Calculated properties

Task: estimate the r²SCAN on HSE06 geometries result for Zr on Al's site next to a vacancy of Al in wurtzite AlN [P63mc] (charge +1, spin 3/2, about Cs symmetry) (remark: the ground state is unsure).
Answer: total net spin on aluminum atoms 0.01 electrons, total net spin on nitrogen atoms 2.99 electrons and total net spin on zirconium atoms -0.01 electrons

Q: What does HSE06 give for a cobalt-for-aluminum substitution in α-Al2O3 [R-3c, no. 167] (charge -2, spin 1, about C3 symmetry)?
A: The total net spin on aluminum atoms is -0.01 electrons, the total net spin on cobalt atoms is 1.89 electrons and the total net spin on oxygen atoms is 0.12 electrons.